Calculated properties

aqueous conversion of [Ga(C6H19N4)(OH)(H2O)2]³⁺ (octahedral, singlet, ligand bound by 3 amine N, protonated at amine N) to [Ga(C6H18N4)(H2O)2]³⁺ (octahedral, singlet, ligand bound by 4 amine N), balanced by liquid water; ligand, in any protonation state: triethylenetetramine by ωB97M-V/SMD//B3LYP-D4 with no outer waters (remark: not checked against measurements) => ΔG° at 25 °C -0.6 kJ/mol